Calculated properties

PBEsol run on CaNi2P2 in I4/mmm finished: ρ × λ parallel to the c axis = 9.749 10⁻¹⁶ Ω m²